Computed values

manganese iron vanadium oxide (Mn2FeVO6) (space group P4/mmm, #123) | GGA-PBEsol | density ρ: 5.081 g/cm^3 | average distance from each atom to its closest neighbor: 1.974 Å | lattice constant a: 3.728 Å | unit-cell parameter c: 7.351 Å | average distance from the Mn site to its 12 nearest neighbors: 2.630 Å
sodium lithium iron fluoride (NaLiFe2F6) (space group Amm2, #38), AFM stacking of FM (100) layers | GGA-PBEsol | density ρ: 3.991 g/cm^3 | average distance from each atom to its closest neighbor: 2.076 Å
domeykite (Cu3As), under uniaxial strain of -0.75% in the [001] direction | LDA | density ρ: 8.465 g/cm^3 | average distance from each atom to its closest neighbor: 2.374 Å | shortest As–X distance (X in the first shell): 2.373 Å | longest As–X distance (X = first-shell neighbor): 2.539 Å | strain averaged over the two transverse directions: 0.286 % [observed: unstrained Cu3As (domeykite, I-43d): density 7.86 g/cm³ (calculated from X-ray cell)]
cesium indium titanium oxide (CsInTi2O6) (space group P4/mmm, #123) | GGA-PBE | density ρ: 5.819 g/cm^3 | average distance from each atom to its closest neighbor: 2.109 Å | lattice constant a: 4.043 Å | unit-cell parameter c: 7.673 Å | average distance from the Ti site to its 6 nearest neighbors: 1.998 Å